a-InGaZnO4 (cooling rate 270 K/ps), O atom (bonded to 1 In and 3 Zn at 1.97 to 2.15 Å) (the higher in coupling of 2 such), defect-free, quenched sample 1 by LAK on r2SCAN geometries (remark: such values missed their lab check; a learned potential made the glass; the sign means little, as η is near 1) => ¹⁷O quadrupolar coupling constant C_Q -1.80 MHz